First-principles data

silver cyanide (space group P6mm) by r²SCAN+D3(BJ) (remark: doubtful: it relaxed to a cell whose proportions differ from the given one's by over 8%) → hole mass (harmonic mean over directions) 1.262 m_e, median energy of the optical transitions 6.176 eV
CdHg2MgSe4 (space group R3m), R3m order with 30% unlike pairs by GGA-PBEsol → volume 28.1 Å³ per atom